In experiments on Ag2ZnSiS4 (Pc), the band gap is 3.28 eV (monoclinic, direct). At the DFT-PBE level, Ag2ZnSiS4 in Pc shows a calculated least direct gap of 1.73 eV. According to HSEsol, AcP in Fm-3m has a calculated least direct gap of 0.57 eV and a density of 7.03 g/cm³. According to DFT-PBE, ZnB2O4 in Pc has a calculated least direct gap of 4.76 eV. At the DFT-HSE06 level, K3Er2Sb3 in Cmcm (remark: 4f levels left out) shows a calculated least direct gap of 1.17 eV. According to PBE0, Li3BO3 in R3m has a calculated least direct gap of 8.41 eV and a density of 2.16 g/cm³. According to DFT-HSE06, Na2CdO2 in C2 has a calculated least direct gap of 2.27 eV. At the DFT-r2SCAN level, TlMnRhSe3 in R3m shows a calculated least direct gap of 0.90 eV. According to DFT-r2SCAN, ThPdPb in F-43m has a calculated least direct gap of 0.66 eV. At the r²SCAN+U level, KFeF3 in Cmmm shows a calculated least direct gap of 3.25 eV. According to r²SCANh, NaAuO2 in C2/m has a calculated least direct gap of 3.01 eV, a calculated band gap with spin-orbit coupling of 2.65 eV, a density of 7.91 g/cm³ and an energy above competing phases of 6 meV/atom. At the DFT-r2SCAN level, RbLi4Br5 in C2 shows a calculated least direct gap of 5.17 eV. At the DFT-r2SCAN level, Cs2CrTiCl6 in C2/m shows a calculated least direct gap of 0.41 eV. According to DFT-r2SCAN, K3MnO3Br in P63/m has a calculated least direct gap of 3.10 eV. According to DFT-HSE06, Cs2AgAlF6 in Fm-3m has a calculated least direct gap of 5.70 eV. According to DFT-HSE06, HgTaNbO6 in Pc has a calculated least direct gap of 4.56 eV, a density of 8.14 g/cm³ and an energy above competing phases of 41 meV/atom. Experimentally, Cu2ZnSiSe4 (Pmn21) has a smallest direct gap of 2.35 eV (wurtz-stannite, 300 K). According to DFT-HSE06, wurtzite-stannite Cu2ZnSiSe4 has a calculated least direct gap of 1.68 eV. According to DFT-HSE06, HgV2O6 in C2/m has a calculated least direct gap of 3.97 eV. According to DFT-HSE06, LuSCl in Pmmn has a calculated least direct gap of 3.93 eV. At the DFT-HSE06 level, Rb2Zn2W3O12 in R3 shows a calculated least direct gap of 5.77 eV. According to DFT-r2SCAN, LuAcS3 in Pnma has a calculated least direct gap of 1.05 eV. According to DFT-HSE06, Na2FeInO4 in P2/m has a calculated least direct gap of 3.58 eV. According to DFT-HSE06, CsAlTiO4 in F-43m has a calculated least direct gap of 6.05 eV, a density of 3.28 g/cm³ and an energy above competing phases of -45 meV/atom. According to DFT-HSE06, CsPrPt2 in R-3m (remark: 4f levels left out) has a calculated least direct gap of 0.33 eV. At the DFT-r2SCAN level, NiSeS in P213 shows a calculated least direct gap of 0.82 eV.